{"formula": "BaCoBeAs2", "sg": "#119", "xc": "GGA-PBE", "D_calc [g/cm3]": 5.99, "decomposition energy (negative if stable) [meV atom⁻¹]": 96, "E_coh [eV per atom]": 3.85, "N(E_F) [per eV per atom]": 0.58}
{"formula": "TlNi4S4", "sg": "#65", "xc": "GGA-PBE", "average volume per atom [A^3/atom]": 20.5}
{"formula": "LiBePO4", "sg": "#7", "xc": "r²SCAN", "net magnetization [μ_B/atom]": 0.00}
{"formula": "Ho4MgS7", "sg": "Cm", "xc": "HSE", "remark": "4f levels left out", "calculated smallest valence-to-conduction band separation at the same k-point [eV]": 2.23}
{"formula": "AlAsO3", "sg": "#148", "xc": "GGA-PBE", "net magnetization [μ_B/atom]": 0.00}
{"formula": "RbCuCrF6", "sg": "Pnma", "xc": "r2SCAN+rVV10", "average volume per atom [A^3/atom]": 13.6}
{"formula": "KTaB2O6", "sg": "Cc", "xc": "HSE", "net magnetization [μ_B/atom]": 0.00}
{"formula": "LiMn2NI2", "sg": "#107", "xc": "r²SCAN", "average volume per atom [A^3/atom]": 22.9}